Calculated properties

- gaseous Se(tBu)2, name: bis(tert-butyl)selenium: ωB97X-D3(BJ) Hirshfeld charge on the Se atom -0.01 e, Hirshfeld charge on each tert-butyl ligand 0.00 e